Relaxed structures from a DFT study of Ir on Pt's site at the 1/2⟨110⟩ 60° dislocation in Pt (Fm-3m)

They can include metastable forms and reference structures, such as a clean host or a free molecule. Learned potentials proposed many of the starting structures, and made any amorphous part.

The defect in the dipole's cell (IrPt629), relaxed in PBEsol with the first 426 atoms held:
630
Lattice="42.2779 0 -0.6929 1.1936 27.1104 0.6847 0 0 8.3149" pbc="T T T"
Pt 24.826 0.915 -0.37
Pt 29.762 0.766 -0.285
Pt 19.886 1.14 -0.294
Pt 26.504 3.087 -0.287
Pt 40.86 10.074 -0.264
Pt 42.398 12.442 -0.335
Pt 14.929 1.365 -0.198
Pt 39.349 7.726 -0.17
Pt 31.406 2.979 -0.138
Pt 41.211 3.319 -0.053
Pt 37.839 5.403 -0.083
Pt 34.724 0.798 -0.013
Pt 39.685 1.034 0.012
Pt 36.293 3.096 -0.031
Pt 6.497 8.136 0.16
Pt 19.104 19.406 0.208
Pt 20.867 21.591 0.25
Pt 29.29 25.69 0.233
Pt 3.283 10.302 0.276
Pt 22.611 23.738 0.27
Pt 24.325 25.874 0.278
Pt 1.832 7.935 0.397
Pt 19.376 26.111 0.375
Pt 3.902 3.552 0.641
Pt 0.425 5.613 0.55
Pt 34.325 25.638 0.584
Pt 2.385 1.282 0.67
Pt 5.384 5.79 0.67
Pt 7.409 1.505 0.841
Pt 37.831 23.591 0.782
Pt 42.799 23.824 0.782
Pt 39.347 25.862 0.753
Pt 41.306 21.53 0.872
Pt 27.291 0.828 1.023
Pt 22.359 1.022 1.047
Pt 39.896 19.208 1.022
Pt 17.409 1.259 1.143
Pt 24.053 3.176 1.091
Pt 41.607 14.702 1.062
Pt 12.444 1.446 1.191
Pt 28.954 3.017 1.151
Pt 19.124 3.394 1.151
Pt 9.064 3.68 1.159
Pt 20.866 5.542 1.173
Pt 15.929 5.752 1.247
Pt 41.734 7.829 1.162
Pt 32.248 0.738 1.261
Pt 33.849 3.011 1.324
Pt 14.135 3.605 1.255
Pt 40.266 5.507 1.277
Pt 10.762 5.854 1.346
Pt 17.899 7.949 1.26
Pt 13.284 8.148 1.343
Pt 37.2 0.908 1.405
Pt 42.171 1.156 1.377
Pt 38.747 3.204 1.353
Pt 8.763 8.133 1.436
Pt 14.958 10.408 1.369
Pt 16.558 12.638 1.411
Pt 2.049 26.11 1.411
Pt 7.009 26.345 1.436
Pt 10.299 10.499 1.458
Pt 11.866 12.784 1.473
Pt 18.149 14.861 1.467
Pt 13.451 15.044 1.499
Pt 8.742 15.061 1.545
Pt 15.062 17.283 1.539
Pt 10.327 17.362 1.539
Pt 7.154 19.589 1.536
Pt 3.893 21.74 1.505
Pt 8.726 21.892 1.52
Pt 5.439 24.047 1.453
Pt 5.625 10.413 1.583
Pt 7.17 12.741 1.56
Pt 4.032 14.919 1.631
Pt 5.595 17.263 1.58
Pt 2.381 19.417 1.591
Pt 16.719 19.502 1.596
Pt 11.931 19.631 1.558
Pt 13.566 21.857 1.617
Pt 10.327 24.161 1.561
Pt 26.805 25.769 1.621
Pt 4.186 8.041 1.68
Pt 0.937 10.184 1.742
Pt 2.468 12.557 1.679
Pt 0.869 17.07 1.684
Pt 18.426 21.693 1.653
Pt 20.14 23.853 1.695
Pt 15.229 24.049 1.711
Pt 31.791 25.648 1.723
Pt 21.849 25.993 1.715
Pt 11.971 26.372 1.709
Pt 16.908 26.219 1.792
Pt 2.878 5.714 1.933
Pt 1.406 3.435 2.005
Pt 4.893 1.414 2.082
Pt 36.84 25.73 2.113
Pt 41.839 25.987 2.124
Pt 6.46 3.672 2.175
Pt 40.326 23.708 2.189
Pt 42.273 19.314 2.337
Pt 38.853 21.428 2.261
Pt 24.826 0.915 2.402
Pt 42.398 12.442 2.437
Pt 40.791 16.959 2.449
Pt 29.762 0.766 2.487
Pt 19.886 1.14 2.478
Pt 9.943 1.492 2.474
Pt 26.504 3.087 2.484
Pt 21.594 3.28 2.498
Pt 40.859 10.074 2.507
Pt 14.929 1.365 2.573
Pt 31.406 2.979 2.634
Pt 16.637 3.508 2.587
Pt 18.411 5.65 2.59
Pt 8.079 5.824 2.644
Pt 39.349 7.726 2.602
Pt 20.252 7.835 2.617
Pt 36.293 3.096 2.741
Pt 41.211 3.319 2.719
Pt 11.615 3.668 2.662
Pt 37.839 5.403 2.688
Pt 13.394 5.828 2.683
Pt 15.576 8.061 2.684
Pt 17.285 10.295 2.717
Pt 34.724 0.798 2.759
Pt 39.685 1.034 2.783
Pt 11.017 8.177 2.773
Pt 12.629 10.482 2.798
Pt 18.898 12.518 2.77
Pt 14.214 12.732 2.826
Pt 2.986 23.939 2.84
Pt 4.534 26.236 2.789
Pt 6.497 8.136 2.932
Pt 7.97 10.47 2.898
Pt 9.519 12.784 2.899
Pt 15.803 14.967 2.87
Pt 11.096 15.078 2.904
Pt 17.423 17.193 2.923
Pt 7.96 17.331 2.938
Pt 12.695 17.344 2.923
Pt 4.767 19.512 2.939
Pt 9.541 19.634 2.925
Pt 1.466 21.637 2.916
Pt 6.312 21.83 2.886
Pt 11.142 21.902 2.95
Pt 7.883 24.131 2.87
Pt 9.486 26.403 2.935
Pt 3.283 10.302 3.048
Pt 4.817 12.664 3.001
Pt 6.387 15.004 2.968
Pt 3.231 17.173 3.01
Pt 19.104 19.406 2.98
Pt 14.325 19.58 2.967
Pt 20.867 21.591 3.021
Pt 15.994 21.783 3.035
Pt 22.611 23.738 3.042
Pt 12.779 24.121 3.044
Pt 29.29 25.69 3.004
Pt 24.325 25.874 3.05
Pt 1.679 14.814 3.077
Pt 17.681 23.958 3.103
Pt 19.376 26.111 3.147
Pt 1.832 7.935 3.169
Pt 14.443 26.308 3.173
Pt 0.425 5.613 3.322
Pt 2.385 1.282 3.441
Pt 3.902 3.552 3.412
Pt 5.385 5.79 3.442
Pt 34.325 25.638 3.356
Pt 39.347 25.862 3.524
Pt 7.409 1.505 3.613
Pt 41.306 21.53 3.643
Pt 37.831 23.591 3.554
Pt 42.799 23.824 3.553
Pt 27.291 0.828 3.794
Pt 22.359 1.022 3.818
Pt 41.607 14.702 3.833
Pt 39.896 19.208 3.794
Pt 17.409 1.259 3.915
Pt 28.954 3.017 3.923
Pt 24.053 3.176 3.863
Pt 19.124 3.394 3.923
Pt 9.064 3.68 3.931
Pt 20.866 5.543 3.944
Pt 41.734 7.829 3.933
Pt 32.248 0.738 4.032
Pt 12.444 1.446 3.963
Pt 14.135 3.605 4.027
Pt 40.266 5.507 4.048
Pt 15.929 5.752 4.018
Pt 17.9 7.949 4.032
Pt 42.171 1.156 4.149
Pt 33.849 3.011 4.096
Pt 38.747 3.204 4.125
Pt 10.763 5.854 4.118
Pt 13.284 8.148 4.114
Pt 14.958 10.408 4.14
Pt 37.2 0.908 4.177
Pt 8.763 8.133 4.208
Pt 10.299 10.499 4.23
Pt 16.558 12.638 4.183
Pt 11.866 12.784 4.245
Pt 18.149 14.861 4.239
Pt 5.439 24.047 4.225
Pt 2.049 26.11 4.182
Pt 7.009 26.345 4.208
Pt 7.17 12.741 4.331
Pt 13.451 15.044 4.271
Pt 8.742 15.061 4.316
Pt 15.062 17.283 4.311
Pt 10.327 17.362 4.311
Pt 7.153 19.589 4.308
Pt 11.931 19.631 4.33
Pt 3.893 21.74 4.277
Pt 8.726 21.892 4.292
Pt 10.327 24.161 4.332
Pt 5.625 10.413 4.355
Pt 2.468 12.557 4.45
Pt 4.032 14.919 4.403
Pt 5.595 17.263 4.352
Pt 2.381 19.417 4.362
Pt 16.719 19.502 4.367
Pt 18.426 21.693 4.425
Pt 13.566 21.857 4.389
Pt 26.805 25.769 4.392
Pt 4.186 8.041 4.452
Pt 0.937 10.184 4.514
Pt 0.869 17.07 4.456
Pt 20.14 23.853 4.467
Pt 15.229 24.049 4.482
Pt 31.791 25.648 4.495
Pt 21.849 25.992 4.487
Pt 11.971 26.372 4.48
Pt 16.908 26.219 4.564
Pt 2.878 5.714 4.705
Pt 1.406 3.435 4.777
Pt 4.894 1.414 4.854
Pt 6.46 3.672 4.947
Pt 36.84 25.729 4.884
Pt 41.839 25.987 4.895
Pt 38.853 21.428 5.033
Pt 40.325 23.708 4.96
Pt 42.273 19.314 5.109
Pt 24.826 0.915 5.174
Pt 19.886 1.14 5.25
Pt 9.943 1.492 5.246
Pt 42.398 12.442 5.208
Pt 40.791 16.959 5.22
Pt 29.762 0.766 5.259
Pt 14.929 1.365 5.345
Pt 26.504 3.087 5.256
Pt 21.594 3.28 5.27
Pt 40.859 10.074 5.279
Pt 31.406 2.979 5.406
Pt 16.638 3.508 5.359
Pt 11.615 3.668 5.433
Pt 18.412 5.65 5.362
Pt 8.079 5.824 5.416
Pt 39.349 7.726 5.373
Pt 20.252 7.835 5.389
Pt 34.724 0.798 5.53
Pt 36.293 3.096 5.513
Pt 41.211 3.319 5.491
Pt 37.839 5.403 5.46
Pt 13.394 5.828 5.455
Pt 15.576 8.061 5.456
Pt 11.017 8.177 5.545
Pt 17.285 10.295 5.489
Pt 18.898 12.518 5.542
Pt 39.685 1.034 5.555
Pt 12.629 10.482 5.569
Pt 14.214 12.732 5.597
Pt 15.803 14.967 5.641
Pt 2.986 23.939 5.612
Pt 7.883 24.131 5.642
Pt 4.534 26.236 5.56
Pt 6.497 8.136 5.703
Pt 7.97 10.47 5.67
Pt 9.519 12.784 5.67
Pt 6.387 15.004 5.739
Pt 11.096 15.078 5.675
Pt 17.423 17.193 5.695
Pt 7.96 17.331 5.71
Pt 12.695 17.344 5.695
Pt 4.767 19.512 5.711
Pt 9.541 19.634 5.697
Pt 14.325 19.58 5.739
Pt 1.465 21.637 5.688
Pt 6.312 21.83 5.658
Pt 11.142 21.902 5.722
Pt 9.486 26.403 5.706
Pt 3.283 10.302 5.819
Pt 4.817 12.664 5.772
Pt 1.679 14.814 5.848
Pt 3.231 17.173 5.782
Pt 19.104 19.406 5.751
Pt 20.867 21.591 5.793
Pt 15.994 21.783 5.807
Pt 22.61 23.738 5.813
Pt 12.779 24.121 5.815
Pt 29.29 25.69 5.776
Pt 24.325 25.874 5.822
Pt 1.832 7.935 5.94
Pt 17.68 23.958 5.875
Pt 19.376 26.111 5.919
Pt 14.443 26.308 5.944
Pt 0.425 5.613 6.093
Pt 34.325 25.638 6.127
Pt 2.385 1.282 6.213
Pt 3.902 3.552 6.184
Pt 5.385 5.79 6.213
Pt 37.831 23.591 6.326
Pt 42.799 23.824 6.325
Pt 39.347 25.862 6.296
Pt 7.409 1.505 6.384
Pt 41.306 21.53 6.415
Pt 27.291 0.828 6.566
Pt 22.359 1.022 6.59
Pt 24.053 3.176 6.634
Pt 41.607 14.702 6.605
Pt 39.896 19.208 6.565
Pt 17.409 1.259 6.687
Pt 12.444 1.446 6.735
Pt 28.954 3.017 6.695
Pt 19.124 3.394 6.695
Pt 9.064 3.68 6.702
Pt 20.866 5.543 6.716
Pt 41.734 7.829 6.705
Pt 32.248 0.738 6.804
Pt 14.135 3.605 6.798
Pt 40.266 5.507 6.82
Pt 15.929 5.752 6.79
Pt 17.9 7.949 6.803
Pt 37.2 0.908 6.948
Pt 42.171 1.156 6.921
Pt 33.849 3.011 6.867
Pt 38.747 3.204 6.897
Pt 10.762 5.854 6.889
Pt 13.284 8.148 6.886
Pt 14.958 10.408 6.912
Pt 8.763 8.133 6.98
Pt 10.299 10.499 7.002
Pt 16.558 12.638 6.954
Pt 11.866 12.784 7.017
Pt 18.149 14.861 7.011
Pt 13.451 15.044 7.042
Pt 3.893 21.74 7.048
Pt 5.439 24.047 6.996
Pt 2.049 26.11 6.954
Pt 7.009 26.345 6.979
Pt 5.625 10.413 7.126
Pt 7.17 12.741 7.103
Pt 8.742 15.061 7.088
Pt 5.595 17.263 7.123
Pt 15.062 17.283 7.083
Pt 10.327 17.362 7.083
Pt 2.381 19.417 7.134
Pt 16.719 19.502 7.139
Pt 7.153 19.589 7.08
Pt 11.931 19.631 7.101
Pt 8.726 21.892 7.063
Pt 10.327 24.161 7.104
Pt 4.186 8.041 7.224
Pt 2.468 12.557 7.222
Pt 4.032 14.919 7.174
Pt 0.869 17.07 7.227
Pt 18.426 21.693 7.196
Pt 13.566 21.857 7.16
Pt 20.14 23.853 7.239
Pt 26.805 25.769 7.164
Pt 0.937 10.184 7.286
Pt 15.229 24.049 7.254
Pt 31.791 25.648 7.266
Pt 21.849 25.992 7.259
Pt 16.908 26.219 7.336
Pt 11.971 26.372 7.252
Pt 1.406 3.435 7.549
Pt 2.878 5.714 7.477
Pt 4.893 1.414 7.625
Pt 6.46 3.672 7.718
Pt 40.325 23.708 7.732
Pt 36.84 25.729 7.656
Pt 41.839 25.987 7.667
Pt 38.853 21.428 7.804
Pt 42.273 19.314 7.88
Pt 9.943 1.492 8.018
Pt 21.594 3.28 8.042
Pt 40.791 16.959 7.992
Pt 16.637 3.508 8.131
Pt 18.411 5.65 8.134
Pt 11.615 3.668 8.205
Pt 8.079 5.824 8.187
Pt 13.393 5.828 8.227
Pt 20.252 7.835 8.16
Pt 15.576 8.061 8.227
Pt 11.017 8.177 8.317
Pt 17.285 10.295 8.261
Pt 12.629 10.482 8.341
Pt 18.898 12.518 8.314
Pt 4.533 26.236 8.332
Pt 7.97 10.47 8.442
Pt 14.214 12.732 8.369
Pt 9.519 12.784 8.442
Pt 15.803 14.967 8.413
Pt 11.096 15.078 8.447
Pt 6.312 21.83 8.429
Pt 2.986 23.939 8.384
Pt 7.883 24.131 8.414
Pt 4.817 12.664 8.544
Pt 6.387 15.004 8.511
Pt 17.423 17.193 8.467
Pt 7.96 17.331 8.482
Pt 12.695 17.344 8.467
Pt 4.767 19.512 8.483
Pt 9.541 19.634 8.468
Pt 14.325 19.58 8.511
Pt 1.465 21.637 8.46
Pt 11.142 21.902 8.493
Pt 9.485 26.403 8.478
Pt 1.679 14.814 8.62
Pt 3.231 17.173 8.554
Pt 15.994 21.783 8.578
Pt 17.68 23.958 8.647
Pt 12.779 24.121 8.587
Pt 14.443 26.308 8.716
Pt 39.259 14.587 -0.259
Pt 28.166 5.282 -0.194
Pt 23.305 5.441 -0.231
Pt 25.012 7.633 -0.173
Pt 36.134 9.879 -0.159
Pt 37.696 12.225 -0.211
Pt 33.004 5.251 -0.097
Pt 29.8 7.513 -0.135
Pt 34.575 7.553 -0.115
Pt 31.402 9.786 -0.117
Pt 26.671 9.862 -0.116
Pt 28.285 12.114 -0.077
Pt 32.991 12.079 -0.124
Ir 29.862 14.356 -0.054
Pt 34.554 14.4 -0.139
Pt 23.579 12.273 -0.046
Pt 25.171 14.498 0.007
Pt 31.423 16.624 -0.042
Pt 26.763 16.729 0.049
Pt 32.961 19 -0.017
Pt 20.491 14.74 0.06
Pt 22.111 16.962 0.117
Pt 28.44 18.98 0.075
Pt 30.981 21.283 0.074
Pt 23.827 19.185 0.16
Pt 25.808 21.383 0.172
Pt 27.603 23.528 0.165
Pt 32.672 23.462 0.268
Pt 36.349 21.351 0.756
Pt 40.049 12.33 1.115
Pt 38.443 16.842 1.143
Pt 30.59 5.239 1.244
Pt 25.738 5.353 1.16
Pt 27.405 7.56 1.227
Pt 22.625 7.728 1.214
Pt 38.498 9.97 1.182
Pt 35.342 12.138 1.226
Pt 36.907 14.479 1.191
Pt 35.419 5.313 1.308
Pt 32.189 7.511 1.27
Pt 36.962 7.631 1.254
Pt 29.035 9.801 1.27
Pt 33.769 9.811 1.256
Pt 24.307 9.941 1.27
Pt 19.616 10.17 1.302
Pt 30.628 12.081 1.283
Pt 25.926 12.168 1.324
Pt 32.194 14.357 1.285
Pt 33.755 16.671 1.292
Pt 35.228 19.006 1.258
Pt 21.237 12.393 1.36
Pt 27.528 14.4 1.352
Pt 22.831 14.615 1.422
Pt 29.103 16.636 1.381
Pt 30.705 18.958 1.416
Pt 24.44 16.839 1.474
Pt 19.772 17.084 1.525
Pt 26.149 19.073 1.506
Pt 28.348 21.303 1.507
Pt 30.121 23.469 1.532
Pt 21.476 19.298 1.576
Pt 33.658 21.318 1.556
Pt 23.324 21.484 1.602
Pt 25.099 23.625 1.604
Pt 35.276 23.472 2.021
Pt 23.306 5.441 2.541
Pt 39.26 14.587 2.511
Pt 37.541 19.102 2.508
Pt 28.167 5.281 2.577
Pt 29.8 7.512 2.636
Pt 25.012 7.633 2.599
Pt 36.133 9.88 2.613
Pt 32.984 12.084 2.647
Pt 37.696 12.225 2.561
Pt 34.55 14.402 2.631
Pt 36.101 16.729 2.607
Pt 33.005 5.25 2.673
Pt 34.576 7.554 2.657
Pt 31.4 9.789 2.652
Pt 26.666 9.85 2.655
Pt 21.955 10.05 2.667
Pt 28.274 12.089 2.697
Pt 23.578 12.273 2.726
Pt 29.863 14.353 2.707
Pt 31.43 16.646 2.733
Pt 25.176 14.494 2.776
Pt 20.489 14.74 2.831
Pt 26.771 16.722 2.817
Pt 28.439 18.977 2.844
Pt 32.96 19.012 2.754
Pt 30.983 21.285 2.844
Pt 22.111 16.962 2.889
Pt 23.828 19.184 2.932
Pt 25.81 21.382 2.945
Pt 27.602 23.529 2.936
Pt 32.673 23.463 3.039
Pt 36.349 21.352 3.527
Pt 25.738 5.352 3.931
Pt 40.049 12.33 3.886
Pt 38.443 16.842 3.914
Pt 30.59 5.239 4.016
Pt 32.189 7.509 4.041
Pt 27.406 7.555 3.999
Pt 36.962 7.631 4.025
Pt 22.625 7.728 3.986
Pt 29.034 9.793 4.043
Pt 33.766 9.814 4.027
Pt 24.304 9.941 4.043
Pt 38.498 9.97 3.953
Pt 35.339 12.142 3.996
Pt 36.912 14.48 3.962
Pt 35.229 19.007 4.029
Pt 35.419 5.313 4.08
Pt 19.616 10.17 4.074
Pt 30.629 12.066 4.062
Pt 25.923 12.165 4.095
Pt 21.236 12.393 4.132
Pt 27.517 14.4 4.133
Pt 32.205 14.362 4.066
Pt 33.759 16.676 4.063
Pt 22.827 14.615 4.192
Pt 29.1 16.652 4.16
Pt 24.443 16.835 4.244
Pt 30.704 18.967 4.189
Pt 19.772 17.083 4.297
Pt 26.15 19.07 4.277
Pt 21.476 19.299 4.347
Pt 28.355 21.307 4.277
Pt 33.659 21.32 4.328
Pt 30.123 23.471 4.305
Pt 23.324 21.484 4.374
Pt 25.099 23.625 4.376
Pt 35.275 23.472 4.793
Pt 28.167 5.281 5.35
Pt 23.306 5.442 5.313
Pt 37.696 12.225 5.332
Pt 39.261 14.587 5.285
Pt 37.541 19.102 5.28
Pt 33.005 5.25 5.446
Pt 29.801 7.512 5.409
Pt 25.012 7.633 5.371
Pt 34.576 7.554 5.428
Pt 31.4 9.79 5.429
Pt 26.666 9.851 5.426
Pt 36.133 9.88 5.383
Pt 21.955 10.05 5.439
Pt 32.983 12.086 5.422
Pt 34.55 14.403 5.406
Pt 36.102 16.729 5.379
Pt 28.274 12.09 5.463
Pt 23.578 12.274 5.497
Pt 29.86 14.357 5.499
Pt 31.431 16.647 5.499
Pt 32.96 19.012 5.526
Pt 25.176 14.495 5.551
Pt 20.489 14.74 5.604
Pt 26.77 16.724 5.593
Pt 28.438 18.978 5.62
Pt 30.98 21.284 5.62
Pt 22.111 16.962 5.66
Pt 23.828 19.184 5.703
Pt 25.81 21.382 5.715
Pt 27.602 23.529 5.709
Pt 32.672 23.462 5.811
Pt 36.348 21.351 6.299
Pt 25.739 5.353 6.703
Pt 38.498 9.97 6.725
Pt 40.049 12.33 6.658
Pt 36.908 14.479 6.733
Pt 38.444 16.842 6.686
Pt 30.59 5.239 6.788
Pt 32.189 7.511 6.812
Pt 27.406 7.56 6.772
Pt 36.962 7.631 6.796
Pt 22.626 7.729 6.758
Pt 29.035 9.801 6.815
Pt 33.769 9.812 6.797
Pt 24.307 9.942 6.815
Pt 19.616 10.171 6.846
Pt 30.626 12.083 6.842
Pt 35.342 12.139 6.767
Pt 32.193 14.36 6.847
Pt 33.757 16.672 6.834
Pt 35.228 19.006 6.8
Pt 35.419 5.313 6.851
Pt 25.926 12.17 6.866
Pt 21.237 12.393 6.904
Pt 27.528 14.403 6.914
Pt 29.101 16.636 6.939
Pt 22.831 14.615 6.963
Pt 24.44 16.839 7.015
Pt 30.705 18.956 6.961
Pt 26.149 19.074 7.049
Pt 28.348 21.303 7.049
Pt 19.772 17.084 7.068
Pt 21.476 19.298 7.119
Pt 33.657 21.316 7.1
Pt 23.323 21.484 7.145
Pt 30.121 23.47 7.076
Pt 25.099 23.625 7.147
Pt 35.274 23.471 7.565
Pt 37.541 19.101 8.052
Pt 21.956 10.05 8.211
Pt 36.102 16.729 8.151
